DFT results

GGA-PBE predicts that V5B4S4 [Pm] has a maximum local magnetic moment of 1.56 Bohr magnetons, a spontaneous magnetization of 0.00 T, an absolute value of the spin polarization at E_F of 0.0 % and a ferromagnetic stabilization energy relative to the lowest competing magnetic order of -141.4 meV per magnetic atom.
r²SCAN+U gives MnTeO5 [P-1] a maximum local magnetic moment of 2.49 Bohr magnetons, a spontaneous magnetization of 0.00 T and a ferromagnetic stabilization energy relative to the lowest competing magnetic order of -1 meV per magnetic atom.
GGA-PBE gives Mg5NiMnO8 [No. 71] a maximum local magnetic moment of 2.56 Bohr magnetons, a spontaneous magnetization of 0.39 T, an absolute value of the spin polarization at E_F of 7 % and a ferromagnetic stabilization energy relative to the lowest competing magnetic order of 31 meV per magnetic atom.
r²SCAN+U gives MnCrF6 [No. 14] (remark: the magnetic order is undecided) a maximum local magnetic moment of 3.30 Bohr magnetons, a spontaneous magnetization of 0.48 T and a ferromagnetic stabilization energy relative to the lowest competing magnetic order of -4 meV per magnetic atom.
r²SCAN+U gives Rb5Fe4O9 [C2] a maximum local magnetic moment of 3.67 Bohr magnetons, a spontaneous magnetization of 0.00 T, an absolute value of the spin polarization at E_F of 0.0 % and a ferromagnetic stabilization energy relative to the lowest competing magnetic order of -199 meV per magnetic atom.
r²SCAN+rVV10 gives RhRuF6 [R-3] a maximum local magnetic moment of 0.65 Bohr magnetons, a spontaneous magnetization of 0.00 T and a ferromagnetic stabilization energy relative to the lowest competing magnetic order of -0.4 meV per magnetic atom.
r²SCAN+U predicts that CdFeF4 [No. 15] (remark: the magnetic order is undecided) has a maximum local magnetic moment of 3.45 Bohr magnetons, a spontaneous magnetization of 0.62 T and a ferromagnetic stabilization energy relative to the lowest competing magnetic order of 0.0 meV per magnetic atom.
r²SCAN+U gives Li5Fe2O7 [No. 2] a maximum local magnetic moment of 3.26 Bohr magnetons, a spontaneous magnetization of 0.00 T and a ferromagnetic stabilization energy relative to the lowest competing magnetic order of -28 meV per magnetic atom.